Calculated properties

Formula  Functional  net Bader charge of the adsorbate [e]  ΔΦ (after minus before adsorption) at one adsorbate per 1.46 nm² [eV]  Highest-frequency harmonic mode of the adsorbate [cm-1]
atomic C adsorbed on Al-terminated θ-CuAl2(001)  rev-vdW-DF2  -2.55  0.02  488